Simulation summary

Formula  System  Theory  Remark  ⟨M–O⟩ bond length of 2-coordinated O at the higher-vacuum-level termination [Å]  avg. O Bader charge (bound to 2 cations, higher-E_vac face) [e]  ⟨M–O⟩ bond length of 3-coordinated O at the higher-vacuum-level termination [Å]  avg. O Bader charge (bound to 3 cations, higher-E_vac face) [e]  Mean bond length of peroxide O bound to 2 cations (at the face with the higher vacuum level) [Å]  Mean Bader charge of peroxide O bound to 2 cations (at the face with the higher vacuum level) [e]
t-Hf0.5Zr0.5O2 (100) slab in vacuum (P42/nmc, 8 cation layers)  alternating Hf/Zr planes, coverage of 1 O_ads (peroxo) per 37 Å² per side, indexed to a 3.6 × 3.6 × 5.2 Å cell  r²SCAN+rVV10  not checked against measurements; it may have no barrier to the lower form; only metastable  1.99  -1.25  2.12  -1.30  2.20  -0.68